IrSn$_{4}$ (Ccce, No. 68) (+0.75% equibiaxial strain in (001)) was studied in DFT-PBE, where its electronic DOS in a window of about ±0.2 eV centered on the Fermi energy equals 0.383 states/eV per atom.

A two-dimensional structure of In$_{2}$Te$_{3}$ (in-plane strain: +1%, biaxial) was studied in DFT-PBEsol, where its electronic DOS in a window of about ±0.2 eV centered on the Fermi energy equals 0.402 states/eV per atom and its average in-plane stress (tensile positive) equals 0.855 N/m.

Within DFT-r2SCAN, MnRuAs (P$\bar{6}$2m, No. 189) (under 6 GPa) is found to have an electronic DOS in a window of about ±0.2 eV centered on the Fermi energy of 0.281 states/eV per atom, a DOS spin polarization near E$_{F}$ of -56.81 % and a largest on-site spin moment of 3.819 μ_B.

Experiment gives Cu (Fm-3m) a shear modulus of 45.5 GPa (polycrystal, 291 K, worked, oscillation method), a Young's modulus of 124 GPa (fcc), a C11 of 168.4 GPa (single crystal, 300 K, adiabatic) and a C12 of 122.1 GPa (fcc). Cu (Fm$\bar{3}$m, No. 225) was studied in PW91, where its electronic DOS in a window of about ±0.2 eV centered on the Fermi energy equals 0.302 states/eV per atom, its Fermi-surface average of v$_{F}$ equals 11.00 10⁵ m/s, its Voigt–Reuss–Hill shear modulus equals 48.95 GPa, its E$_{VRH}$ equals 131.3 GPa, its elastic stiffness c11 equals 172.5 GPa and its elastic stiffness c12 equals 121.3 GPa.

Within revPBE, AuCu$_{3}$Sn$_{4}$ (C2/m, No. 12) is found to have an electronic DOS in a window of about ±0.2 eV centered on the Fermi energy of 0.316 states/eV per atom.

Co$_{2}$Ag$_{2}$Al$_{3}$ (Cm, No. 8) (uniaxially strained by +2% along [001]) was studied in TPSS, where its electronic DOS in a window of about ±0.2 eV centered on the Fermi energy equals 0.474 states/eV per atom.

Within LDA (VWN), A15 V$_{3}$Ga is found to have an electronic DOS in a window of about ±0.2 eV centered on the Fermi energy of 1.889 states/eV per atom and a largest on-site spin moment of 0.000 μ_B.

Pb$_{2}$NbTiO$_{6}$ (P4/mmm, No. 123) (+3.6% equibiaxial strain in (110)) was studied in DFT-PBEsol (remark: doubtful: the k-mesh, or the interpolation on it, may be too coarse), where its electronic DOS in a window of about ±0.2 eV centered on the Fermi energy equals 0.244 states/eV per atom.

Within DFT-PBEsol, Ta$_{2}$Nb$_{2}$AsP$_{3}$ (Pmm2, No. 25) (under uniaxial strain of +2.4% in the [100] direction, other dimensions fixed) (remark: doubtful: the k-mesh, or the interpolation on it, may be too coarse) is found to have an electronic DOS in a window of about ±0.2 eV centered on the Fermi energy of 0.122 states/eV per atom.

Within LAK, Si$_{7}$C (P$\bar{4}$3m, No. 215) (uniaxially strained by +2% along [001]) is found to have an electronic DOS in a window of about ±0.2 eV centered on the Fermi energy of 0.012 states/eV per atom.

Within DFT-PBE, AgAuCu$_{2}$Sn$_{4}$ (P3m1, No. 156) (fixed CoAuCu$_{2}$Sn$_{4}$ cell) is found to have an electronic DOS in a window of about ±0.2 eV centered on the Fermi energy of 0.343 states/eV per atom.

Within DFT-PBEsol, AgPb$_{3}$ (I4/mmm, No. 139) (-1.5% equibiaxial strain in (100)) is found to have an electronic DOS in a window of about ±0.2 eV centered on the Fermi energy of 0.417 states/eV per atom, a Fermi-surface average of v$_{F}$ of 9.713 10⁵ m/s, a strain energy of 0.871 meV per atom and an average in-plane normal stress (+ tensile, − compressive) of -0.320 GPa.

TiZn (R$\bar{3}$m, No. 166) was studied in DFT-PBE, where its electronic DOS in a window of about ±0.2 eV centered on the Fermi energy equals 0.714 states/eV per atom and its Fermi-surface average of v$_{F}$ equals 3.659 10⁵ m/s.

Within DFT-PBE, Ba$_{2}$ZrVS$_{6}$ (P$\bar{3}$m1, No. 164) (+0.75% equibiaxial strain in (11$\bar{2}$0)) is found to have an electronic DOS in a window of about ±0.2 eV centered on the Fermi energy of 0.387 states/eV per atom, a DOS spin polarization near E$_{F}$ of 60.31 %, a largest on-site spin moment of 0.543 μ_B, a strain energy of 0.661 meV per atom and an average in-plane normal stress (+ tensile, − compressive) of 0.606 GPa.

Within PBE+D3(BJ), MoAsI (R3m, No. 160) (uniaxially strained by -1% along [1$\bar{1}$00]) is found to have an electronic DOS in a window of about ±0.2 eV centered on the Fermi energy of 0.237 states/eV per atom, a Fermi-surface average of v$_{F}$ of 3.538 10⁵ m/s, a strain energy of 0.948 meV per atom and a uniaxial stress (tension positive) of -1.374 GPa.

WSe$_{3}$ (Pm$\bar{3}$m, No. 221) was studied in PBE+D3(BJ), where its electronic DOS in a window of about ±0.2 eV centered on the Fermi energy equals 0.740 states/eV per atom and its E − E(P$\bar{4}$21m) equals 183.7 meV per atom.

Within DFT-PBE, Mg$_{2}$InPO$_{2}$ (I4/mmm, No. 139) is found to have an electronic DOS in a window of about ±0.2 eV centered on the Fermi energy of 0.118 states/eV per atom.

AgCuAl (Imm2, No. 44) was studied in DFT-PBEsol, where its electronic DOS in a window of about ±0.2 eV centered on the Fermi energy equals 0.233 states/eV per atom and its Fermi-surface average of v$_{F}$ equals 10.88 10⁵ m/s.

HfRhGe (P$\bar{6}$2m, No. 189) (under 4 GPa) was studied in DFT-PBE, where its electronic DOS in a window of about ±0.2 eV centered on the Fermi energy equals 0.636 states/eV per atom.

β1-Ni$_{3}$Si was studied in DFT-PBEsol (remark: doubtful), where its electronic DOS in a window of about ±0.2 eV centered on the Fermi energy equals 0.453 states/eV per atom.

AuInSi (I4mm, No. 107) was studied in DFT-PBEsol, where its electronic DOS in a window of about ±0.2 eV centered on the Fermi energy equals 0.454 states/eV per atom and its Fermi-surface average of v$_{F}$ equals 9.588 10⁵ m/s.

Within DFT (LDA), cubic Laves phase ZrW$_{2}$ (under biaxial strain of -3.6% in the (001) plane, other dimensions fixed) is found to have an electronic DOS in a window of about ±0.2 eV centered on the Fermi energy of 0.461 states/eV per atom.

Within MS2, NaSb$_{2}$ (Fd$\bar{3}$m, No. 227) (remark: doubtful) is found to have an electronic DOS in a window of about ±0.2 eV centered on the Fermi energy of 0.340 states/eV per atom.

AuInAsBr (P3m1, No. 156) was studied in rSCAN, where its electronic DOS in a window of about ±0.2 eV centered on the Fermi energy equals 0.451 states/eV per atom and its Fermi-surface average of v$_{F}$ equals 3.632 10⁵ m/s.

RuPt$_{3}$GeSi$_{3}$ (Pm, No. 6) was studied in DFT-r2SCAN, where its electronic DOS in a window of about ±0.2 eV centered on the Fermi energy equals 0.189 states/eV per atom.

Within DFT-r2SCAN, TaZrRuN$_{3}$ (P$\bar{6}$, No. 174) is found to have an electronic DOS in a window of about ±0.2 eV centered on the Fermi energy of 0.536 states/eV per atom.

SnTiC$_{2}$ (R$\bar{3}$m, No. 166) (fixed SnTiN$_{2}$ cell) was studied in DFT-PBEsol, where its electronic DOS in a window of about ±0.2 eV centered on the Fermi energy equals 0.488 states/eV per atom and its Fermi-surface average of v$_{F}$ equals 5.023 10⁵ m/s.

Within DFT-r2SCAN, ScNi$_{5}$ (P6/mmm, No. 191) (+2.4% equibiaxial strain in (10$\bar{1}$0)) is found to have an electronic DOS in a window of about ±0.2 eV centered on the Fermi energy of 0.781 states/eV per atom, a DOS spin polarization near E$_{F}$ of -54.63 % and a largest on-site spin moment of 0.573 μ_B.

Within SCAN, rock-salt HfN is found to have an electronic DOS in a window of about ±0.2 eV centered on the Fermi energy of 0.295 states/eV per atom and a Fermi-surface average of v$_{F}$ of 11.22 10⁵ m/s.

Zr$_{4}$VC$_{5}$ (R$\bar{3}$m, No. 166) (+1.5% equibiaxial strain in (0001)) was studied in DFT-PBEsol, where its electronic DOS in a window of about ±0.2 eV centered on the Fermi energy equals 0.329 states/eV per atom, its strain energy equals 8.243 meV per atom and its average in-plane normal stress (+ tensile, − compressive) equals 7.255 GPa.

Within DFT-PBEsol, PdNi$_{3}$SiGe$_{3}$ (Pm, No. 6) (sheared by +3.38% between the [001] and [010] axes) is found to have an electronic DOS in a window of about ±0.2 eV centered on the Fermi energy of 0.311 states/eV per atom, a strain energy of 3.776 meV per atom and a σ$_{shear}$ of 2.655 GPa.

Pt2GeSi (Pmn21) was studied in PW91, where its electronic DOS in a window of about ±0.2 eV centered on the Fermi energy equals 0.246 states/eV per atom.